Computed values

Calculations on thermal ALD of PtSi on Si-terminated PtSi(011) (axes b < a < c) from PtF6, then Si2Cl6, then H2 (doses: 10 Pa for 2 s then 100 Pa for 10 s then 100 Pa for 10 s, with 5 s purges) with a mean-field microkinetic model on optB88-vdW//rev-vdW-DF2 (worse than guessing on published processes) (remark: this model missed its lab check; saturation is unsure, as dense layers rebuild the surface; no growth of PtSi; that may be false, as this functional puts deposition too far uphill; not yet steady) yield a net number of Pt atoms deposited per unit area per cycle at 400 °C of 0.13 atoms/nm² and a net number of Si atoms deposited per unit area per cycle at 400 °C of -0.025 atoms/nm².